Computed values

r2SCAN+rVV10 run on tetragonal HgIn2Te4 (P-42c) finished: bulk modulus = 31 GPa [measured: HgIn2Te4 (defect stannite, I-42m): bulk modulus = 29.9 GPa (single crystal, 77 K, ultrasonic)]
rev-vdW-DF2 run on triclinic Hg2S2O6 (P-1) finished: ΔE_f = -0.96 eV per atom
a fit to the RPA's screening (on r2SCAN's bands) run on tetragonal ZnBeO2 (I-42d) finished: screening parameter μ = 1.49 Å⁻¹
r2SCAN+rVV10 run on CsCl-type YSb (Pm-3m) finished: magnetic moment = 0.00 Bohr magnetons per atom
r²SCAN run on cubic Sc3HfTc2Al2 (Pn-3m) finished: bulk modulus = 127 GPa
r²SCAN run on triclinic Mg3Ga8Se9S6 (P1) finished: theoretical minimum direct band gap = 1.93 eV
r2SCAN+rVV10 run on monoclinic LaInBiAs(11-2) surface (P2_1/m) finished: workfunction = 3.76 eV
HSE06 run on trigonal PbSnGeSe3 (P3m1) finished: theoretical band gap = 0.38 eV